Task: estimate the GGA-PBEsol result for the point defect Nb_Fe in bcc Fe (1/32 substitution).
Answer: unit-cell parameter a 2.805 Å, mean dopant–neighbour distance over the 8 closest atoms 2.484 Å and relative variation of the volume per atom 2.103 %

Task: estimate the HSE result for the (100) surface of HfSiSe [P4/nmm] (7.1 Å film) (remark: doubtful: the step to a band edge, which was taken from another method's bands, may not hold here).
Answer: calculated lowest direct band-gap energy E_dir 0.589 eV

Q: What does GGA-PBEsol give for the (0001) surface of Li3Bi [P63/mmc] (4.2 Å film)?
A: The mean nearest-neighbour (NN) spacing is 2.670 Å, the height difference between the highest and lowest nuclei in the film is 2.590 Å and the separation of the closest pair of atoms is 2.590 Å.

Q: What does DFT-LDA give for a (110) film of SiS2 (about 10 Å thick, with O for the outermost S)?
A: The E_vac − E_VBM is 7.39 eV.